With the RPA on formation and cohesion (on r²SCAN's orbitals), we obtain for rhombohedral ordered Hf₀.₅Ti₀.₅N (R3̄m) a cohesive energy by the RPA of 6.88 eV per atom.